Calculated properties

At the SevenNet-l3i5 (machine-learned potential) level, MnFe2Al in I4/mmm (+1.5% biaxial strain in (100), no Poisson relaxation) shows a frequency of the highest optical mode at Γ in the computed cell of 388.8 cm⁻¹, a strain energy of 6.536 meV per atom and an average of the two in-plane principal stresses (tension taken as positive) of 5.822 GPa.
According to PBEsol, YScSi2O7 in C2/m (ordering with C2 symmetry, 67% of pairs unlike) has a frequency of the highest optical mode at Γ in the computed cell of 1067 cm⁻¹ and a ΔE relative to the C2 ordered structure (100% unlike pairs) of 0.797 meV per atom.
At the PBE level, rhombohedral Sb in R-3m shows a frequency of the highest optical mode at Γ in the computed cell of 149.8 cm⁻¹.
According to MACE-MPA-0 (machine-learned potential), BeSiCO in Amm2 has a frequency of the highest optical mode at Γ in the computed cell of 845.9 cm⁻¹ and an energy relative to the ordered I212121 structure of -18.99 meV per atom.
According to PET-OMat-S (machine-learned potential), Pb3STe2 in Cmcm has a frequency of the highest optical mode at Γ in the computed cell of 174.9 cm⁻¹ and an energy relative to the ordered I4/mmm structure of -2.939 meV per atom.
According to PET-OMAD-S (machine-learned potential), ZrTeO5 in Amm2 has a frequency of the highest optical mode at Γ in the computed cell of 779.7 cm⁻¹.
At the SevenNet-l3i5 (machine-learned potential) level, AsZrN2Cl in I-4m2 shows a frequency of the highest optical mode at Γ in the computed cell of 730.5 cm⁻¹.
According to r2SCAN, TeMoO6 in P4/n (with the lattice vectors of WMoO6) has a frequency of the highest optical mode at Γ in the computed cell of 956.7 cm⁻¹.